reaction AlH(CH3)2* → Al(CH3)2* + H* on Al-terminated θ-CuAl2(001) precovered with 6.8 CH3 per nm², A = 1.46 nm² | rev-vdW-DF2 (remark: this method missed its lab check on clean surfaces' barriers; the barrier may be too high, as the path starts above the reactants' lowest state; the surface itself rearranges; the layer rearranges into a higher form than its reference, and a lower one may exist) | transition-state energy referenced to the vapor-phase reactant -0.24 eV | ΔETS relative to the clean surface (gas-phase reference for both) 0.84 eV
the reaction HCOOH* → COOH* + H* on Mo(110) precovered with 7.1 F per nm², 1.12 nm² cell | RPBE//rev-vdW-DF2 (remark: the barrier may be too high, as the path starts above the reactants' lowest state; the layer rearranges into a higher form than its reference, and a lower one may exist; any barrier to entering the layer is left out) | transition-state energy referenced to the vapor-phase reactant 0.41 eV